Simulation summary

[DFT-PBEsol] CsThAu4 in P6/mmm: phonon-limited resistivity along the most conductive direction at room temperature, including spin-orbit coupling = 15.25 μΩ cm, resistivity anisotropy ρ_max/ρ_min with SOC = 31.27, Ziman electron-phonon resistivity at 77 K with SOC = 5.13 μΩ cm, temperature coefficient of resistivity (TCR) due to electron-phonon scattering at room temperature, including spin-orbit interaction = 0.34 % per K, Drude scattering time τ at room temperature (with SOC) = 12.1 fs, PBEsol plasma energy including spin-orbit coupling = 4.24 eV
[DFT-PBEsol] Li2PtH2 in I4/mmm: phonon-limited resistivity along the most conductive direction at room temperature, including spin-orbit coupling = 4.30 μΩ cm, resistivity anisotropy ρ_max/ρ_min with SOC = 21.85, Ziman electron-phonon resistivity at 77 K with SOC = 1.04 μΩ cm, temperature coefficient of resistivity (TCR) due to electron-phonon scattering at room temperature, including spin-orbit interaction = 0.455 % per K, Drude scattering time τ at room temperature (with SOC) = 40.8 fs, PBEsol plasma energy including spin-orbit coupling = 4.00 eV